First-principles data

formula	symmetry	case	method	result
Cs2RbGe2Br7	C2/m	interstitial H, in the growth that favours it most	r2SCAN+rVV10 with HSE06 band edges	defect formation energy E^f for a mid-gap Fermi level 1.27 eV
V3AsTe3(11-20) slab	P63/m, hexagonal	top layer half a layer of As, then V	DFT-r2SCAN	magnetic moment within the atomic spheres of the uppermost V atoms 1.94 Bohr magnetons
AlIn7P8(100) slab	F-43m, cubic	top layer half a layer of In, then 4 P, from the bulk band edges	r2SCAN+rVV10	ionization potential 4.96 eV
Ti4Ba3O9(100) slab	C2, monoclinic	top layer O, then BaO and, on the other side, top layer Ba, then Ti	r2SCAN+U	average surface formation energy 0.92 J/m2; filled surface-state level above Ev 0.32 eV; mean surface stress (fxx + fyy)/2 (tension positive) 0.9 N/m
VPtTe5	Cmcm, orthorhombic	-	r2SCAN+rVV10	exfoliation energy (E_exf) 23.2 meV/Å²; layer exfoliation energy (ΔE_exf) 95 meV per atom; density of states D(EF) of the free-standing layer 0.36 per eV per atom; work function W of the 2D sheet 4.97 eV; net magnetic moment of the monolayer 0.37 μB per formula unit
Sc2CrFe3	P63/mmc	neutral Fe vacancy, Fe-rich	DFT-r2SCAN	unrelaxed defect formation energy 2.37 eV; change in total magnetization -3.1 Bohr magnetons
Nb0.125Hf0.875O2	P21/c, monoclinic	random alloy	DFT-r2SCAN	mean atomic volume 11.5 Å3/atom
perovskite NiGdO3(121) slab	Pnma, orthorhombic	top layer 4 O, then O	DFT-r2SCAN	tensile surface stress τ averaged over in-plane directions 2.3 N/m
tetradymite-type Sb2Te2Se	R-3m	Se on Sb's site	DFT-HSE06	trap level Et − Ev (−/0) 0.00 eV; trap depth Ec − Et (−/0) 0.35 eV
TiAl3-type Ga3Nb(101) slab	-	top layer half a layer of Ga, then Ga and Nb	DFT-r2SCAN	work function 4.44 eV
WRh2O6(001) slab	P42/mnm, tetragonal	top layer Rh, then 2 O	DFT-r2SCAN	γ_surf 1.65 J/m2
BaTeS3	Pnma, orthorhombic	Co_Te defect, under the most favorable growth conditions for the defect	r2SCAN+rVV10 with HSE06 band edges	defect formation energy at the valence band maximum (q = -3) 7.59 eV
Cr3Si-type SnMo3(111) slab	-	top layer half a layer of Sn, then 3 Mo	DFT-r2SCAN	tensile surface stress τ averaged over in-plane directions 2.3 N/m
tetragonal Al2S3	-	self-trapped hole	DFT-r2SCAN	E_trap 0.28 eV; Et − Ev 0.96 eV; energy cost of the lattice distortion 0.68 eV
Zr2Mg(01-12) slab	R-3m, rhombohedral	top layer half a layer of Mg, then Zr	DFT-r2SCAN	surface relaxation Δz of the outer Mg atoms (relative to the slab center, outward positive) -0.11 angstrom
NbCrBa2O6(10-10) slab	P63/mmc, hexagonal	top layer 2 O, then half a layer of Ba2Cr4O2 and 4 O, from the bulk band edges	DFT-HSE06	ionization potential 5.32 eV